Computed values

Formula & Symmetry & System & Functional & Remark & q_min (most negative stable charge) [e] \\
\hline
monoclinic HfO2 & P21/c & Lu on Hf's site next to interstitial F & HSE06 hybrid DFT & Lu_Hf–F_i can rearrange into a lower defect; shallow levels aren't counted & -2 \\